DFT results

compound	symmetry	system	functional	result
Rh8In	I4/mmm	(110) surface, 11.5 Å film	DFT-LDA	work function φ 5.22 eV
ordered PbS$_{0.75}$Se$_{0.25}$	R-3m	neutral V$_\text{Pb}$ center (next to 6 S), 32-atom simulation cell, with respect to the elemental phases	r2SCAN meta-GGA	defect formation enthalpy ΔH$_f$ 2.56 eV